DFT results

We ran HSE06 on Cd6S5Te (No. 146) (at 6 GPa) and found that its change in volume is -8.686 %. We ran r²SCAN on InBi (indium bismuthide) (No. 123) (at 4 GPa) and found that its change in volume is -7.500 %. We ran r²SCAN on Cd7S5SeTe (No. 160) (at 6 GPa) and found that its change in volume is -6.577 %. When C10H6Cl2N2S2 (No. 2) (at 1 GPa) is calculated with r²SCAN+D3(BJ) (remark: doubtful: two programs disagree under rVV10), the change in volume is -6.265 %.